Computed values

| crystal | symmetry | system | method | remark | result |
|---|---|---|---|---|---|
| tetragonal Ta5Ru3 (110) surface | P4/mmm | 4.5 Å film | r2SCAN | doubtful | density of states within about 0.2 eV of the Fermi level 1.134 states/eV per atom |
| triclinic In3GaAl2AsSb5 | P1 | - | r2SCAN | - | volume 31 Å³ per atom |
| tetragonal Au3Cu2Ge (110) surface | P4/mmm | 8.8 Å film | r²SCAN+SOC | doubtful: it includes the strain energy of another functional's geometry | surface energy 0.9 J/m² |
| monoclinic Ca2VMnO7 | Cm | Ca_i^{×} defect, 33-atom cell | r2SCAN | - | net spin moment of the cell 8 μB; largest spin moment on one atom 2.369 μB |